Calculated properties

- Sc₄O₄I₃Br (space group Cm, #8): SevenNet-0+D3(BJ) (machine-learned potential) V/N 21.4 Å^3/atom
- In₂AlAs₂Bi (space group Cm, #8): HSE06 hybrid DFT theoretical band gap 0.00 eV
- carbon (space group Fd3̄m, #227): HSE06+BSE n at 589 nm including e–h interaction 2.519 [experiment: refractive index = 2.42 (diamond, visible light)]
- HgGaI₄ (space group P1̄, #2): RS-DDH theoretical band gap 3.17 eV
- RuAuZn2 (space group Fm-3m), on the lattice of RuCuZn2: HSE06 hybrid DFT theoretical band gap 0.00 eV
- Cd₃ZnTe₃S (space group Pmm2, #25): DD-RSH-CAM+SOC theoretical lowest direct band-gap energy E_dir 1.387 eV
- Ba2IrZnO6 (space group Fm-3m), -2% biaxial strain in the (001) plane: SCAN+rVV10 (remark: not the ground state) net magnetic moment μ 0.00 μB per atom
- Zn₂STe (space group P3m1, #156), +1.2% biaxial strain in the (11-20) plane: HSE06 hybrid DFT (remark: without LO-TO splitting) highest Γ-point phonon frequency 321 1/cm
- ZrNb₂Si₂C₅ (space group R3m, #160): r2SCAN meta-GGA V/N 13.1 Å^3/atom
- CaBi₂HfO₆ (space group R3, #146), -3.6% biaxial strain in the (0001) plane: MACE-MPA-0 (machine-learned potential) V/N 14.8 Å^3/atom
- TaSiC2 (space group P63mc): BEEF-vdW heat of formation 0.07 eV/atom
- palladium(IV) chloride (space group I4₁md, #109): HSE03 (remark: doubtful) theoretical lowest direct band-gap energy E_dir 1.043 eV
- Sr₄CoCuAg₂N₂ (space group I4/mmm, #139): SevenNet-l3i5 (machine-learned potential) (remark: without LO-TO splitting) highest Γ-point phonon frequency 658 1/cm
- Zr2NiGe (space group P21/m): SevenNet-0 (machine-learned potential) (remark: doubtful: it relaxed to a cell whose proportions differ from the given one's by over 8%) arithmetic mean of the Voigt and Reuss shear moduli 25.65 GPa, polycrystalline Young's modulus (Hill) 72.22 GPa, isotropic Poisson ratio (VRH) 0.407, aggregate compressional wave velocity V_P 4.781 km s⁻¹, isotropic aggregate V_S 1.889 km s⁻¹, Debye characteristic temperature from elastic data 242.6 K
- Na₂Mg₂Si₂O₇ (space group P3̄1m, #162): DFT (PBEsol) (remark: doubtful) direction-averaged hole mass m_h (harmonic mean) 1.664 m₀
- Sr₂Ni₃P₄ (space group P4̄m2, #115): DFT-LDA theoretical band gap 0.00 eV